Simulation summary

Crystal & Case & Functional & Remark & Result \\
\hline
transformation of H$_{3}$PO$_{4}$ + Si(OH)$_{3}$(OSiH$_{3}$) into Si(OH)$_{3}$(OP(O)(OH)$_{2}$) + SiH$_{3}$(OH) with H2O as the solvent & un-ionized molecules at 1 M in pure water, without explicit solvation & DLPNO-CCSD(T)/CBS//B3LYP-D4 plus ωB97M-V/SMD solvation & checked against only a few measurements & ΔG at 25 °C 12.9 kJ/mol \\
aqueous reaction HF + H4O6Si4 (SMILES O1[SiH]2O[SiH]3O[SiH]1O[SiH](O2)O3) → H5FO6Si4 (SMILES O[SiH]1O[SiH]2O[SiH](F)O[SiH](O1)O2) & un-ionized molecules at 1 M in pure water, without explicit solvation & PBE0-D3(BJ)/SMD//B3LYP-D4 & checked against only a few measurements; the continuum hydrates HF too weakly & ΔG at 25 °C -82.6 kJ/mol \\
CH$_{3}$C(O)OOH + SiHF$_{2}$(SiH$_{3}$) reaction yielding CH$_{3}$COOH + SiF$_{2}$(OH)(SiH$_{3}$) in water & un-ionized molecules at 1 M in pure water, without explicit solvation & ωB97M-V/SMD//B3LYP-D4 & checked against only a few measurements & ΔG at 25 °C -458.3 kJ/mol; ΔE$_{rxn}$ (electronic) -465.2 kJ/mol \\
SiF$_{3}$(NHSiH$_{3}$) + H$_{2}$O reaction yielding SiH$_{3}$(NH$_{2}$) + SiF$_{3}$(OH) in water & un-ionized molecules at 1 M in pure water, without explicit solvation & LC-ωPBE-D3(BJ)/SMD//B3LYP-D4 & checked against only a few measurements & ΔG at 25 °C -26.5 kJ/mol \\
HF + GeH(GeH$_{3}$)$_{2}$(SiH$_{3}$) reaction yielding GeHF(GeH$_{3}$)$_{2}$ + SiH$_{4}$ in water & un-ionized molecules at 1 M in pure water, without explicit solvation & ωB97M-V/SMD//B3LYP-D4 & checked against only a few measurements; the continuum hydrates HF too weakly & ΔG at 25 °C -32.9 kJ/mol; ΔE$_{rxn}$ (electronic) -21.4 kJ/mol \\
H$_{2}$O + Ge(OH)$_{3}$(SGeH$_{3}$) reaction yielding Ge(OH)$_{4}$ + SH(GeH$_{3}$) in water & un-ionized molecules at 1 M in pure water, without explicit solvation & ωB97M-V/SMD//B3LYP-D4 & checked against only a few measurements & ΔG at 25 °C 1.9 kJ/mol; ΔE$_{rxn}$ (electronic) 25.1 kJ/mol \\
the aqueous reaction H2O + Sn(OH)3(OSn(OH)3) → Sn(OH)4 + Sn(OH)4 & undissociated molecules at 1 mol/L in pure water, no explicit solvent & PBE0-D3(BJ)/SMD//B3LYP-D4 & checked against only a few measurements & ΔG at 25 °C -11.3 kJ/mol \\
HBr + InCl$_{2}$(SbH$_{2}$)(H$_{2}$O) reaction yielding InBrCl$_{2}$(H$_{2}$O) + SbH$_{3}$ in water & un-ionized molecules at 1 M in pure water, without explicit solvation & DLPNO-CCSD(T)/CBS//B3LYP-D4 plus ωB97M-V/SMD solvation & checked against only a few measurements & ΔG at 25 °C -30.1 kJ/mol \\
CH$_{3}$C(O)OOH + SiF(SiH$_{3}$)$_{3}$ reaction yielding CH$_{3}$COOH + SiF(SiH$_{3}$)$_{2}$(OSiH$_{3}$) in water & un-ionized molecules at 1 M in pure water, without explicit solvation & LC-ωPBE-D3(BJ)/SMD//B3LYP-D4 & checked against only a few measurements & ΔG at 25 °C -510.9 kJ/mol \\
reaction of Sn(OH)$_{3}$(NHSn(OH)$_{3}$) with HF in water to yield Sn(OH)$_{3}$(NH$_{2}$) and SnF(OH)$_{3}$ & un-ionized molecules at 1 M in pure water, without explicit solvation & PBE0-D3(BJ)/SMD//B3LYP-D4 & checked against only a few measurements; the continuum hydrates HF too weakly & ΔG at 25 °C -40.6 kJ/mol \\
aqueous reaction H2O2 + H16Si10 (SMILES [SiH2]1[SiH]2[SiH2][SiH]3[SiH2][SiH]1[SiH2][SiH]([SiH2]2)[SiH2]3) → H2O + H16OSi10 (SMILES O1[SiH2][SiH]2[SiH2][SiH]3[SiH2][SiH]1[SiH2][SiH]([SiH2]2)[SiH2]3) & un-ionized molecules at 1 M in pure water, without explicit solvation & LC-ωPBE-D3(BJ)/SMD//B3LYP-D4 & checked against only a few measurements & ΔG at 25 °C -452.1 kJ/mol \\
H$_{2}$SO$_{4}$ + Ti(OH)$_{3}$(NHTi(OH)$_{3}$) → Ti(OH)$_{3}$(OS(O)$_{2}$(OH)) + Ti(OH)$_{3}$(NH$_{2}$) (aqueous phase) & un-ionized molecules at 1 M in pure water, without explicit solvation & r²SCAN-D4/SMD//B3LYP-D4 & checked against only a few measurements & ΔG at 25 °C -97.3 kJ/mol \\
H$_{2}$O$_{2}$ + GeH$_{2}$(GeH$_{3}$)$_{2}$ reaction yielding H$_{2}$O + GeH(OH)(GeH$_{3}$)$_{2}$ in water & un-ionized molecules at 1 M in pure water, without explicit solvation & r²SCAN-D4/SMD//B3LYP-D4 & checked against only a few measurements & ΔG at 25 °C -348.1 kJ/mol \\
the aqueous reaction HF + Si(OH)2(SiH3)2 → SiF(OH)2(SiH3) + SiH4 & undissociated molecules at 1 mol/L in pure water, no explicit solvent & LC-ωPBE-D3(BJ)/SMD//B3LYP-D4 & checked against only a few measurements; the continuum hydrates HF too weakly & ΔG at 25 °C -147.7 kJ/mol \\
formation of P(O)(OH)$_{2}$(OHf(OH)$_{3}$) and Hf(OH)$_{4}$ from H$_{3}$PO$_{4}$ and Hf(OH)$_{3}$(OHf(OH)$_{3}$) in water & un-ionized molecules at 1 M in pure water, without explicit solvation & ωB97M-V/SMD//B3LYP-D4 & checked against only a few measurements & ΔG at 25 °C -20.6 kJ/mol; ΔE$_{rxn}$ (electronic) -15.7 kJ/mol \\
reaction of Si(OH)$_{3}$(N(CH$_{3}$)$_{2}$) with HF in water to form CH$_{3}$(NHCH$_{3}$) and SiF(OH)$_{3}$ & un-ionized molecules at 1 M in pure water, without explicit solvation & PBE0-D3(BJ)/SMD//B3LYP-D4 & checked against only a few measurements; the continuum hydrates HF too weakly & ΔG at 25 °C -93.7 kJ/mol \\